Computed values

At the DFT (LDA) level, CdHgS2 [P3m1] shows a volume of 24 Å³ per atom. At the DFT-HSE06 level, Ba3As2P4N8O6 [P-1] (+1.2% uniaxial deformation along [001]) shows a volume of 14 Å³ per atom.